Crystal	Case	Method	Remark	Result
a free-standing (112) film of 6 cation layers cut from tetragonal (P42/nmc) ZrO2	indexed on a 3.6 × 3.6 × 5.2 Å cell, bare, held to its symmetry	one-shot HSE06 on r²SCAN+rVV10 orbitals and geometries	not checked against measurements; keeps its phase only while its symmetry is held	surface energy (mean of both faces) 1.59 J/m2; energy with respect to the bulk monoclinic (P21/c) phase 707.6 meV per cation
m-Hf0.5Zr0.5O2 (011) slab in vacuum (P21/c, 7 cation layers)	alternating Hf/Zr atomic layers, clean surfaces	LDA on r²SCAN+rVV10 geometries	not checked against measurements	surface energy (mean of both faces) 1.94 J/m2; energy with respect to the bulk monoclinic (P21/c) phase 649.1 meV per cation; abs. face-to-face vacuum-level offset 0.38 eV
vacuum-separated HfO2 (101) slab containing 8 cation planes and constructed from the non-centrosymmetric orthorhombic structure (space group Pca2_1)	polar axis [001], 36 Å² surface cell with 1 × (N substituted for O on the P+ surface, H⁺ adsorbed on the P− surface)	HSE06 on r²SCAN+rVV10 geometries	not checked against measurements	surface energy (mean of both faces, relative to the crystal and free NH3 and H2O at 0 K) 1.91 J/m2; relative energy (references: monoclinic P21/c bulk, free NH3 and free H2O, 0 K) 615.5 meV per cation; energy of the uncleaved crystal above the bulk monoclinic phase (space group P21/c) 72.4 meV per cation; energy change ΔE on adding charges to the faces of the bare film by uptake of NH3 and loss of H2O (per pair, negative when favoured) -0.048 eV